Formula & Case & Functional & Remark & Result \\
\hline
clean (110) surface of tungsten & reaction HfCl4 → HfCl3* + Cl* at a full inhibitor layer of trimethoxy(propyl)silane (bound by Si(nPr)(OMe)3 → SiC5H13O2* + CH2O* + ½ H2; 2.0 per nm²), 1.48 nm² supercell & r2SCAN+rVV10 & the inhibitors move aside, over an unknown barrier & TS bond length of the reacting Hf–Cl pair 3.57 Å; TS bond length of the reacting Cl–W pair 2.39 Å \\
clean (0001) surface of ruthenium & reaction HfCl4 → HfCl3* + Cl* at a full inhibitor layer of benzaldehyde (bound by benzaldehyde → C7H5O* + ½ H2; 2.5 per nm²), less one molecule per cell,, 1.57 nm² supercell & r2SCAN+rVV10 & an unconfirmed saddle; the inhibitors move aside, over an unknown barrier & TS bond length of the reacting Hf–Cl pair 3.02 Å; TS bond length of the reacting Hf–Ru pair 2.80 Å; TS bond length of the reacting Cl–Ru pair 3.56 Å \\
bare Cu(111) & reaction HfCl4 → HfCl3* + Cl* at a full inhibitor layer of butyl(dimethylamino)dimethylsilane (bound by SiMe2(nBu)(NMe2) → SiC8H20N* + ½ H2; 1.3 per nm²), less one molecule per cell,, 1.48 nm² cell & r2SCAN+rVV10 & - & TS bond length of the reacting Hf–Cl pair 3.25 Å; TS bond length of the reacting Cl–Cu pair 2.40 Å \\